DFT results

4H-silicon carbide (space group P63mc, No. 186), Mg at the Si position, 4H polytype, charge +1, spin 3/2, on the quasi-cubic site of Si, about C3v symmetry, nucleus: Si with 4 C at 1.88 to 1.89 Å, 2.93 Å from the atom with the most spin; HSE06; integrated spin magnetization in the atom's Voronoi volume -0.003 electrons; atomic s spin population ρ_s (PAW sphere) 0.001 electrons; integrated p spin density inside the atomic PAW sphere -0.001 electrons; d-orbital spin population in the atom's PAW sphere -0.001 electrons
diamond cubic silicon, Cd interstitial, charge +1, spin 1/2, about Td symmetry, nucleus: Si with 4 Si at 2.35 Å, 9.73 Å from the atom with the most spin, mean of 12 alike; DD-PBE0 on HSE06 geometries (remark: this charge is never the stable one; probably depends on the cell's size); integrated spin magnetization in the atom's Voronoi volume 0.005 electrons
α-quartz silica, O interstitial, charge -1, spin 1/2, about C1 symmetry, nucleus: Si with 5 O at 1.64 to 1.80 Å, 1.7 Å from the atom with the most spin; PBEsol on HSE06 geometries; integrated spin magnetization in the atom's Voronoi volume -0.008 electrons
HZO (HfZrO4) (space group Pc, No. 7), complex formed by an O interstitial and an O interstitial, polar orthorhombic phase, Hf and Zr in alternate (001) planes, charge -1, spin 1/2, about C1 symmetry, nucleus: Hf with 8 O at 2.03 to 2.31 Å, 4.31 Å from the atom with the most spin; r2SCAN on HSE06 geometries (remark: this charge is never the stable one); integrated spin magnetization in the atom's Voronoi volume 0.017 electrons
3C-gallium phosphide, phosphorus–gallium divacancy, charge -3, spin 1/2, about Cs symmetry, nucleus: Ga with 4 P at 2.35 to 2.37 Å, 3.98 Å from the atom with the most spin; HSE06; integrated spin magnetization in the atom's Voronoi volume 0.024 electrons; atomic s spin population ρ_s (PAW sphere) 0.008 electrons; integrated p spin density inside the atomic PAW sphere 0.011 electrons; d-orbital spin population in the atom's PAW sphere 0.004 electrons
monoclinic hafnium oxide (space group P21/c, No. 14), complex formed by an O vacancy and Ti at the Hf position, charge 0, spin 1, on the O site with 3 Hf at a mean 2.08 Å, about C1 symmetry, nucleus: Hf with 6 O at 2.01 to 2.24 Å, 3.35 Å from the atom with the most spin; HSE06; integrated spin magnetization in the atom's Voronoi volume 0.174 electrons; atomic s spin population ρ_s (PAW sphere) 0.002 electrons; integrated p spin density inside the atomic PAW sphere 0.005 electrons; d-orbital spin population in the atom's PAW sphere 0.083 electrons
beta-silicon nitride (space group P63/m, No. 176), C at the Si position, charge -3, spin 1/2, about C1 symmetry, nucleus: Si with 4 N at 1.72 to 1.74 Å, 2.51 Å from the atom with the most spin; r2SCAN on HSE06 geometries (remark: this charge is never the stable one); integrated spin magnetization in the atom's Voronoi volume 0.007 electrons
zinc-blende SiGe, Si vacancy, an ordered alloy, charge -1, spin 3/2, about Td symmetry, nucleus: Ge with 4 Si at 2.40 to 2.41 Å, 4.07 Å from the atom with the most spin, mean of 12 alike; r2SCAN on HSE06 geometries; integrated spin magnetization in the atom's Voronoi volume 0.033 electrons
alpha-gallium nitride, complex formed by the H interstitial and a N vacancy, charge +1, spin 1/2, about Cs symmetry, nucleus: Ga with 4 N at 1.94 to 1.95 Å, 3.12 Å from the atom with the most spin, mean of 2 alike; PBEsol on HSE06 geometries (remark: this charge is never the stable one); integrated spin magnetization in the atom's Voronoi volume 0.008 electrons